Calculated properties

formula	functional	remark	activation enthalpy of diffusion in the [11̄0] direction, including any defect formation enthalpy [eV]	activation enthalpy of diffusion in the [112̄] direction, including any defect formation enthalpy [eV]	change in diffusion activation energy from bulk to boundary (direction of lowest activation energy) [eV]	Q_gb,min − Q_bulk + E_seg [eV]
Zn diffusion along the fcc Cu Σ3[11̄0](111) STGB	DFT (r2SCAN)	this method missed its lab check	1.88	1.88	-0.03	-0.03